Computed values

formula & space group & functional & absorption of a small sphere in water (400 to 700 nm) [μm²/μm³] & absorption of a small sphere in water (700 to 1350 nm) [μm²/μm³] \\
\hline
Nb2FeAl3 & P63/mmc & r2SCAN & 12 & 4.5 \\
MgNbMn4 & F-43m & r2SCAN & 13 & 3.3 \\
Mg₂Zr₃Rh₃ & P6₃/mcm & r2SCAN & 15 & 4.6 \\
Sc₆Ga₂Al & Immm & r2SCAN & 22 & 4.8 \\
Hf12In3Al & P4/mmm & r2SCAN & 15 & 4.0 \\
PtCu₆Zn₂ & C2/m & r2SCAN & 26 & 1.8 \\
Sc₈Ge₃Te₄S & R-3m & r2SCAN & 15 & 5.2 \\
ScIr2SiB & I4mm & r2SCAN & 17 & 6.6 \\
WPd₂Pt & P4mm & r2SCAN & 10 & 3.6 \\
La₂Pt₂GeAs & P-6m2 & r2SCAN & 17 & 7.2 \\
HfAg2Zn3 & P6/mmm & r2SCAN & 20 & 5.2 \\
ScZn₂ & Imma & r2SCAN & 24 & 6.1 \\
Ca₅Ga₂Sn₅ & C2/m & r2SCAN & 17 & 5.3 \\
Sc₅TaRu₆ & Cmmm & r2SCAN & 11 & 9.4 \\
RhPt2Cu5 & I4/mmm & r2SCAN & 18 & 3.6 \\
GdBi & Fm-3m & r²SCAN+rVV10 & 12 & 4.4 \\
Y₈NTe₄Se₃ & R-3m & r²SCAN+rVV10 & 23 & 8.6 \\
Y₄MgCu₅ & P4/mmm & r2SCAN & 29 & 5.9 \\
ScMnPd2 & P4/mmm & r2SCAN & 17 & 7.2 \\
Mg₃PdZn₂ & P4/mmm & r2SCAN & 11 & 1.7 \\
Sc₃ZnC₄ & Immm & r2SCAN & 19 & 8.2 \\
Ti7Bi2 & P-62m & r2SCAN & 13 & 4.2 \\
Rh₂CuInB & P4/mmm & r2SCAN & 16 & 6.8 \\
EuCo₂As₂ & I4/mmm & r2SCAN & 22 & 6.8 \\
Y₅HfRh₆ & Immm & r2SCAN & 22 & 6.5 \\
NiRu₅Al₆ & Immm & r2SCAN & 21 & 9.5 \\
VNiIr₆ & Fmmm & r2SCAN & 7.4 & 2.1 \\
fcc RhH & - & r2SCAN & 20 & 4.1 \\
Tl₅Te₃ & I4/mcm & r²SCAN+rVV10 & 8.2 & 3.5 \\
Mg2Ir5GaSi2 & P4/mbm & r2SCAN & 19 & 6.0 \\
Ta₃Co & Pm-3n & r2SCAN & 8.9 & 2.5 \\
Ce & Cmcm & r2SCAN & 8.9 & 2.7 \\